{"formula": "BaSr4O5", "sg": "C2/m", "xc": "hybrid DFT (HSE06)", "cell parameter a [angstrom]": 12.28, "length of lattice vector b [angstrom]": 3.693, "lattice parameter c [angstrom]": 9.081, "conventional unit cell angle β [degrees]": 119.5}
{"formula": "trigonal Ru-Rh compound Ru2Rh", "sg": "No. 164", "xc": "DFT (r2SCAN)", "cell parameter a [angstrom]": 2.702, "lattice parameter c [angstrom]": 12.88, "ρ_calc [g/cm^3]": 12.44, "average nearest-neighbor distance [angstrom]": 2.633, "minimum distance between any two atoms [angstrom]": 2.625}
{"formula": "tetragonal CaPt3P (calcium platinum phosphide)", "sg": "No. 107", "xc": "DFT (r2SCAN)", "cell parameter a [angstrom]": 4.013, "lattice parameter c [angstrom]": 10.81, "ρ_calc [g/cm^3]": 12.52, "average nearest-neighbor distance [angstrom]": 2.419, "minimum distance between any two atoms [angstrom]": 2.206}
{"formula": "trigonal Al6P5Sb", "sg": "No. 156", "case": "point defect Zn(Al) (site 5 of 6), 5.56% Zn-doped", "xc": "DFT (r2SCAN)", "cell parameter a [angstrom]": 3.924, "lattice parameter c [angstrom]": 19.55, "average distance from the impurity site to the 4 nearest atoms [angstrom]": 2.391, "volume change per atom [%]": -0.457}
{"formula": "monoclinic CoVO4 (cobalt vanadium oxide)", "sg": "No. 12", "case": "point defect Sn(V), sublattice concentration 1/6", "xc": "DFT (r2SCAN)", "cell parameter a [angstrom]": 11.68, "length of lattice vector b [angstrom]": 3.699, "lattice parameter c [angstrom]": 6.342, "average distance from the impurity site to the 2 nearest atoms [angstrom]": 1.944, "volume change per atom [%]": 3.114}
{"formula": "monoclinic Cd4BeSTe4", "sg": "No. 8", "xc": "DFT (r2SCAN)", "cell parameter a [angstrom]": 7.626, "length of lattice vector b [angstrom]": 4.412, "lattice parameter c [angstrom]": 18.37, "ρ_calc [g/cm^3]": 5.430, "average nearest-neighbor distance [angstrom]": 2.633, "average distance between Cd and its 4 nearest neighbours [angstrom]": 2.748}
{"formula": "tetragonal Ta3Nb4CN6", "sg": "No. 107", "case": "point defect O(N) (site 3 of 6), 8.33% O-doped", "xc": "DFT (r2SCAN)", "cell parameter a [angstrom]": 3.085, "lattice parameter c [angstrom]": 31.96, "average distance from the impurity site to the 6 nearest atoms [angstrom]": 2.328, "volume change per atom [%]": 0.613}
{"formula": "hexagonal Zr-Rh-Ni-Ga compound Zr3RhNi2Ga3", "sg": "No. 189", "xc": "DFT (r2SCAN)", "cell parameter a [angstrom]": 7.001, "lattice parameter c [angstrom]": 3.403, "ρ_calc [g/cm^3]": 8.082, "average nearest-neighbor distance [angstrom]": 2.621, "minimum distance between any two atoms [angstrom]": 2.565}
{"formula": "cubic Sr2TiRuO6 (strontium titanium ruthenium oxide)", "sg": "No. 225", "case": "point defect K(Sr), sublattice concentration 1/8", "xc": "DFT (r2SCAN)", "cell parameter a [angstrom]": 7.824, "average distance from the impurity site to the 12 nearest atoms [angstrom]": 2.814, "volume change per atom [%]": -0.265}
{"formula": "trigonal TiMo2SiC4", "sg": "No. 156", "xc": "DFT (r2SCAN)", "cell parameter a [angstrom]": 3.310, "lattice parameter c [angstrom]": 10.36}
{"formula": "tetragonal Hf-Fe-Al compound HfFe2Al", "sg": "No. 123", "xc": "DFT (r2SCAN)", "remark": "doubtful: the run may have ended in a false, metastable or unconverged electronic or spin state", "cell parameter a [angstrom]": 4.197, "lattice parameter c [angstrom]": 3.048}
{"formula": "GaB2P3", "sg": "Cm", "xc": "DFT (r2SCAN)", "cell parameter a [angstrom]": 17.83, "length of lattice vector b [angstrom]": 3.389, "lattice parameter c [angstrom]": 5.704}